Computed values

Sn4In3MgSr2 (P-4m2) by DFT (r2SCAN) -> density of states at the Fermi level 0.28 per eV per atom